Calculated properties

hexagonal lanthanum oxide [P-3m1, trigonal], F-Hf pair (F$_{\mathrm{O}}$–Hf$_{\mathrm{La}}$), charge -1, spin 1/2, on the O site with 6 La at a mean 2.73 Å, about C1 symmetry, nucleus: La with 7 O at 2.39 to 2.99 Å, 3.75 Å from the atom with the most spin / hybrid DFT (HSE06) (remark: the cell is far too small for this state; the isotropic part lacks core polarization) / isotropic ¹³⁹La hyperfine coupling a: 22.2 MHz / axial ¹³⁹La hyperfine coupling b (A∥ = a + 2b): 9.15 MHz